CoNi12Rh3 (P4/mmm) was studied in DFT-r2SCAN, where its states at the Fermi level per eV per atom of its element (Co 3d) equals 0.89, its states at the Fermi level per eV per atom of its element (Ni 3d) equals 0.98 and its states at the Fermi level per eV per atom of its element (Rh 4d) equals 0.93.